Computed values

At the r2SCAN level, Mg3Pt3Al (space group Cmmm) shows a 5d-projected local density of states at the Fermi level per eV per platinum atom of 0.20 and a 3p-projected local density of states at the Fermi level per eV per aluminum atom of 0.51.
According to r2SCAN, Pt₆SbZn (space group Fm-3m, no. 225) has a closest Pt–Pt contact distance of 2.81 Å, a Pt–Sb nearest-neighbor distance of 2.81 Å and a Pt–Zn nearest-neighbor distance of 2.81 Å.
At the r2SCAN level, ClO₆PaTe (space group Imma, no. 74) shows an effective mass of electrons of 1.50 m0.
At the r2SCAN level, ZrSi (space group Pnma) shows a free-carrier plasma frequency of 2.50 eV, a Fermi-surface rms average of vF of 3.94 ×10⁵ m/s, a resistivity–mean free path product (ρλ) of 34.1 ×10⁻¹⁶ Ω m², a smallest principal plasma frequency of 2.16 eV, a max. plasma freq. of 2.67 eV and a ρ × λ (best axis) of 28.8 ×10⁻¹⁶ Ω m².